First-principles data

Q: What does r²SCAN give for orthorhombic InAl₄PAs₄ [Imm2] (remark: without LO-TO splitting)?
A: The ω_max(Γ) is 426 cm-1.

Task: estimate the HSE result for Ti₂ZnN MAX phase (+2% (0001) biaxial strain) (remark: without LO-TO splitting).
Answer: ω_max(Γ) 592 cm-1

Q: What does r²SCAN give for cubic Cd₃ZnO₄ [P-43m] (+0.5% (110) biaxial strain) (remark: without LO-TO splitting)?
A: The ω_max(Γ) is 504 cm-1.

Q: What does SevenNet-0 (machine-learned potential) give for L12 TiIr3 [Pm-3m] (+1% biaxial strain in the (001) plane) (remark: without LO-TO splitting)?
A: The ω_max(Γ) is 167 cm-1.

Q: What does PET-OMat-S (machine-learned potential) give for trigonal TaCo₂As₂ [P-3m1] (keeping the TaCo₂P₂ lattice) (remark: without LO-TO splitting)?
A: The ω_max(Γ) is 391 cm-1.

Task: estimate the WC result for hexagonal BaCuSn [P-6m2] (keeping the BaAuSn lattice) (remark: without LO-TO splitting).
Answer: ω_max(Γ) 124 cm-1

Task: estimate the MACE-MPA-0 (machine-learned potential) result for cubic Be₅Zn [F-43m] (remark: without LO-TO splitting).
Answer: ω_max(Γ) 769 cm-1

Q: What does r²SCAN give for trigonal Y₃As₂Bi [P-3m1] (-0.8% (0001) biaxial strain) (remark: without LO-TO splitting)?
A: The ω_max(Γ) is 205 cm-1.

Q: What does r²SCAN give for B4PAsSb2 [Pmm2] (at 2 GPa) (remark: without LO-TO splitting)?
A: The ω_max(Γ) is 717 cm-1.

Q: What does r²SCAN give for rhombohedral YIn₃O₆ [R3] (remark: without LO-TO splitting)?
A: The ω_max(Γ) is 603 cm-1.

Q: What does PET-MAD-S 1.6 (machine-learned potential) give for ScGaN2 [P3m1] (-4.5% uniaxial strain along [1-100], other dimensions held) (remark: without LO-TO splitting)?
A: The ω_max(Γ) is 683 cm-1.

Task: estimate the r²SCAN result for trigonal Pt₂CdB [P-3m1] (remark: doubtful: it relaxed to a cell whose proportions differ from the given one's by over 8%; without LO-TO splitting).
Answer: ω_max(Γ) 475 cm-1